formula & space group & system & method & remark & result \\
\hline
GaP (gallium phosphide) & F-43m, No. 216 & P PKA, PKA bonded to 4 Ga, 144-atom supercell, T = 0 K, recoil about 3° off [-1-1-1] and 3° from the direction to a bonded neighbor, impact parameter 0.1 Å with the Ga atom 2.4 Å ahead, single trajectory at a PKA energy of 14.3 eV & r2SCAN & not checked against measurements; the pseudopotentials are a few % off in the closest collision & trajectory's peak potential energy above that of the defect-free crystal 11.87 eV \\
HfO$_{2}$ (hafnium oxide) & - & O PKA, baddeleyite-type monoclinic cell, a < b < c, β = 99°, recoil atom bonded to 4 Hf, 192-atom supercell at 0 K, PKA direction [1 0.58 -0.25], 31° off the direction to a bonded neighbour, impact parameter 1.0 Å to the O atom 2.8 Å ahead, single trajectory, PKA energy 35.7 eV & HSE06 on r2SCAN geometries & not checked against measurements & trajectory's peak potential energy above that of the defect-free crystal 26.30 eV \\
Si$_{2}$N$_{2}$O (disilicon dinitride oxide) & - & N PKA, sinoite structure, axes c < b < a, PKA bonded to 3 Si, 200-atom supercell, 0 K, recoil about 3° off the line of one of its bonds, towards that neighbour, 3° from the nearest bond direction, 167° from the c axis, impact parameter 0.1 Å to the Si atom 1.7 Å ahead, single trajectory at 74 eV PKA energy & r2SCAN molecular dynamics & - & ΔE$_{pot}$ at 2.48 fs (relative to the pristine crystal) 31.64 eV; ΔE$_{pot}$ at 3.66 fs (relative to the pristine crystal) 51.90 eV; ΔE$_{pot}$ at 5.24 fs (relative to the pristine crystal) 16.99 eV; ΔE$_{pot}$ at 8.16 fs (relative to the pristine crystal) 8.48 eV; ΔE$_{pot}$ at 11.78 fs (relative to the pristine crystal) 14.27 eV; ΔE$_{pot}$ at 17.74 fs (relative to the pristine crystal) 22.12 eV \\
AlSb (aluminum antimonide) & F-43m, No. 216 & Sb PKA, single 14.3 eV recoil along [0.17 -1 0.01] in a 144-atom cell at 0 K, 4-fold Al coordination, launched 48° from the vector to a bonded neighbour, initial line of flight passing 1.8 Å from the Al atom 4.8 Å ahead & PBEsol on r2SCAN geometries & not checked against measurements & trajectory's peak potential energy above that of the defect-free crystal 9.61 eV \\